Calculated properties

amorphous Si73B27 oxide / r²SCAN with HSE06's shift (remark: a learned potential made the glass) / theoretical Tauc bandgap E_g 8.10 eV / n(633 nm) 1.458